Simulation summary

Formula	System	Theory	Remark	Result
cleavage of chlorine from surface-bound AlHCl, with AlH and Cl both staying adsorbed, on Ni2Al3(10-11) terminated by aluminum	-	r2SCAN+rVV10//rev-vdW-DF2	this method puts whole depositions too far uphill	ΔrE for separately adsorbed species -0.34 eV
IrF6* dissociation to IrF5* + F* at the (100) surface of iridium	-	rev-vdW-DF2	this method puts whole depositions too far uphill	ΔrE for separately adsorbed species -1.43 eV
CH3CH2I* → C2H5* + I* on Rh(111) precovered with 9.9 CO/nm²	surface cell area 1.01 nm²	r2SCAN+rVV10//rev-vdW-DF2	not checked against measurements; the slab's lower magnetic state isn't used	ΔrE for separately adsorbed species -0.35 eV
cleavage of CH2C(CH)O* into CH2C(C)O* and H* on Al/Cu-terminated η2-CuAl(001) (setting with b shortest and a longest)	-	optB88-vdW//rev-vdW-DF2	not checked against measurements	ΔrE for separately adsorbed species 0.46 eV
COH* dissociation to CO* + H* on the HfN(100) surface exposing both Hf and N	-	RPBE//rev-vdW-DF2	not checked against measurements	ΔrE for separately adsorbed species -1.86 eV
reaction Al(N(CH3)2)(hfac)* → Al(hfac)* + N(CH3)2* on Al/Cu-terminated θ-CuAl2(101)	hfac: hexafluoroacetylacetonate	rev-vdW-DF2	this method puts whole depositions too far uphill	ΔrE for separately adsorbed species 0.58 eV
reaction Hdmap* → dmap* + H* on Al-terminated NiAl(100)	Hdmap: 1-dimethylamino-2-propanol, dmap: 1-dimethylamino-2-propoxide	RPBE//rev-vdW-DF2	not checked against measurements	ΔrE for separately adsorbed species -1.43 eV
(101) surface of α-cristobalite SiO2 with 4.9 F/nm²	ligand transfer F* + Htfac → tfac* + HF (tfac = trifluoroacetylacetonate), which hands tfac to a top Si atom (originally bonded to 3 O and 1 F), 1.63 nm² surface cell	r2SCAN+rVV10	not checked against measurements; the product has a lower form	energy of reaction between the separated reactants and the separated products 0.99 eV; product desorption energy 0.35 eV